First-principles data

Compound  Space group  Functional  Result
AgAsS₂  Cc  r²SCAN  minimum As–S interatomic distance 2.21 angstrom; minimum Ag–S interatomic distance 2.59 angstrom
Mg₃Ag₃Au₂  Pmmm  r²SCAN  minimum Mg–Au interatomic distance 2.80 angstrom; minimum Mg–Ag interatomic distance 2.82 angstrom; nearest-neighbour spacing d(Ag–Ag) 2.84 angstrom
LaSc₂O₄  Fd3̄m  r²SCAN  minimum Sc–O interatomic distance 2.17 angstrom; minimum La–O interatomic distance 2.29 angstrom
IrIn₂Sn  Cmcm  r²SCAN  minimum Ir–Sn interatomic distance 2.77 angstrom; minimum Ir–In interatomic distance 2.80 angstrom
Mg2Fe3As  R-3m  r²SCAN  minimum Fe–As interatomic distance 2.45 angstrom; minimum Mg–Fe interatomic distance 2.88 angstrom
CrPaRuO₆  P3̄1c  r²SCAN+U  minimum Cr–O interatomic distance 1.99 angstrom; minimum Ru–O interatomic distance 2.02 angstrom; minimum Pa–O interatomic distance 2.17 angstrom
Ba₂MgF₆  P3̄m1  r²SCAN  minimum Mg–F interatomic distance 1.98 angstrom; minimum Ba–F interatomic distance 2.76 angstrom
Ca₃MgZn  Cmcm  r²SCAN  minimum Ca–Mg interatomic distance 3.28 angstrom; minimum Ca–Zn interatomic distance 3.29 angstrom
Fr8CmO6  P-1  r²SCAN+rVV10  closest curium–oxygen separation 2.13 angstrom; minimum Fr–O interatomic distance 2.66 angstrom
Y₆PuO₁₂  R3̄  r²SCAN+U  minimum Pu–O interatomic distance 2.07 angstrom; minimum Y–O interatomic distance 2.21 angstrom
KTl2InF6  P21/c  r²SCAN  minimum In–F interatomic distance 2.08 angstrom; minimum K–F interatomic distance 2.59 angstrom; minimum Tl–F interatomic distance 2.77 angstrom
SrSnTeO₆  P3̄1c  r²SCAN  minimum Te–O interatomic distance 1.94 angstrom; minimum Sn–O interatomic distance 2.07 angstrom; minimum Sr–O interatomic distance 2.55 angstrom
BaMnGeS₄  Fdd2  r²SCAN+rVV10  minimum Ge–S interatomic distance 2.20 angstrom; minimum Mn–S interatomic distance 2.37 angstrom; minimum Ba–S interatomic distance 3.20 angstrom
Pb10ZnCr6Si2O32F2  P-1  r²SCAN  minimum Cr–O interatomic distance 1.61 angstrom; minimum Si–O interatomic distance 1.63 angstrom; minimum Zn–O interatomic distance 2.03 angstrom; minimum Zn–F interatomic distance 2.06 angstrom; minimum Pb–O interatomic distance 2.31 angstrom
ZrTi₂Pd₃  P4/mmm  r²SCAN  minimum Ti–Pd interatomic distance 2.74 angstrom; nearest-neighbour spacing d(Zr–Zr) 2.90 angstrom
YScSb  P4/nmm  r²SCAN  minimum Sc–Sb interatomic distance 3.07 angstrom; minimum Y–Sb interatomic distance 3.15 angstrom